cubic lead zirconium oxide (Pm-3m, No. 221) by DFT (r2SCAN) → calculated V(∂Eg^dir/∂V) -0.66 eV, inverse volume compressibility 171 GPa [measured: PbZrO3 (Pbam): bulk modulus 102 GPa]
CaLa2ZrO6 (R-3, No. 148) by DFT (r2SCAN) → calculated V(∂Eg^dir/∂V) -2.23 eV, inverse volume compressibility 99.3 GPa
La2ZnTi3O10 (I-4m2, No. 119) by DFT (r2SCAN) → calculated V(∂Eg^dir/∂V) 1.29 eV, inverse volume compressibility 139 GPa
Pb5I2F8 (R3m, No. 160) by r2SCAN+rVV10 → calculated V(∂Eg^dir/∂V) -2.74 eV, inverse volume compressibility 51.8 GPa
RbSbB2O6 (Pmn2_1, No. 31) by DFT (r2SCAN) → calculated V(∂Eg^dir/∂V) -8.16 eV, inverse volume compressibility 67.4 GPa
LuBiO4 (P2_1/c, No. 14) by DFT (r2SCAN) → calculated V(∂Eg^dir/∂V) 0.54 eV, inverse volume compressibility 95.4 GPa
CuMg(SeO3)2 (C2/m, No. 12) by DFT (r2SCAN) → calculated V(∂Eg^dir/∂V) 0.11 eV, logarithmic volume derivative of the magnetic moment -0.02, inverse volume compressibility 44.8 GPa
NiGe(BO3)2 (R-3, No. 148) by r2SCAN+U → calculated V(∂Eg^dir/∂V) -4.31 eV, logarithmic volume derivative of the magnetic moment -0.03, inverse volume compressibility 185 GPa
magnesium germanium phosphide (P-4m2, No. 115) by DFT (r2SCAN) → calculated V(∂Eg^dir/∂V) -3.96 eV, inverse volume compressibility 71.2 GPa
BiTi4S8 (C2, No. 5) by DFT (r2SCAN) → calculated V(∂Eg^dir/∂V) 1.31 eV, logarithmic volume derivative of the magnetic moment 0.43, inverse volume compressibility 50.9 GPa
Ba3SrTa2O9 (P-3m1, No. 164) by DFT (r2SCAN) → calculated V(∂Eg^dir/∂V) -0.77 eV, inverse volume compressibility 105 GPa
Mn3PtS8 (R-3m) by r2SCAN+rVV10 → calculated V(∂Eg^dir/∂V) 1.08 eV, logarithmic volume derivative of the magnetic moment 0.24, inverse volume compressibility 30.6 GPa
Ra2NCl (R-3m, No. 166) by r2SCAN+rVV10 → calculated V(∂Eg^dir/∂V) 2.47 eV, inverse volume compressibility 41.7 GPa
Mg6Sn2Si (Immm, No. 71) by DFT (r2SCAN) → calculated V(∂Eg^dir/∂V) -0.17 eV, inverse volume compressibility 49.5 GPa
Sr2LaCu3O6 (P4/mmm) by DFT (r2SCAN) → calculated V(∂Eg^dir/∂V) -5.21 eV, logarithmic volume derivative of the magnetic moment 0.24, inverse volume compressibility 114 GPa
YAgS2 (Pnma, No. 62) by DFT (r2SCAN) → calculated V(∂Eg^dir/∂V) -1.03 eV, inverse volume compressibility 60.4 GPa
β-zinc oxalate by DFT (r2SCAN) → calculated V(∂Eg^dir/∂V) -0.45 eV, inverse volume compressibility 40.0 GPa
CaAu2S2 (I4_1/amd, No. 141) by DFT (r2SCAN) → calculated V(∂Eg^dir/∂V) 4.99 eV, inverse volume compressibility 42.7 GPa
ordered W0.75Mo0.25Se2 (P-6m2, No. 187) by r2SCAN+rVV10 → calculated V(∂Eg^dir/∂V) -0.89 eV, inverse volume compressibility 39.0 GPa
Ba3ZnON2 (P4/mmm, No. 123) by DFT (r2SCAN) → calculated V(∂Eg^dir/∂V) 3.10 eV, inverse volume compressibility 62.5 GPa
scandium tungstate (P2/c, No. 13) by DFT (r2SCAN) → calculated V(∂Eg^dir/∂V) -0.51 eV, inverse volume compressibility 132 GPa
Ag4CdGe2S7 (Cc, No. 9) by DFT (r2SCAN) → calculated V(∂Eg^dir/∂V) -2.89 eV, inverse volume compressibility 52.3 GPa
C18H16N14O2Zn (P-1, No. 2) by r2SCAN+rVV10 → calculated V(∂Eg^dir/∂V) 1.92 eV, inverse volume compressibility 22.1 GPa
KCo2Se2 (I4/mmm, No. 139) by DFT (r2SCAN) → calculated V(∂Eg^dir/∂V) 0.83 eV, logarithmic volume derivative of the magnetic moment 0.26, inverse volume compressibility 40.4 GPa